Crystal & Symmetry & measured & Method & ΔE$_{f}$ [eV/atom] \\
\hline
EuPtTiTe5 & C2/m & - & r²SCAN & -0.91 \\
ScAgGa & P6$_{3}$/mmc, #194 & - & r²SCAN+rVV10 & -0.45 \\
Ca$_{3}$Y$_{2}$P$_{4}$ & Cmcm, #63 & - & r²SCAN & -1.51 \\
Nb$_{2}$N & Pnnm, #58 & Nb2N (hexagonal, P63/mmc): formation enthalpy = -253.1 kJ/mol (298 K) & r²SCAN & -1.02 \\